With HISS, we obtain for an interfacial Si dangling bond (O₂Si back-bonds) at the Si(001)/SiO2 interface, structural model 2 (0.9 Å into the amorphous SiO2 from interface 1, total charge 0, reaction: Si• + H2O → Si-OH + H) (remark: one path at one site in one model; the bonds that change differ from those named; not checked against measurements) a reverse reaction barrier of 0.85 eV.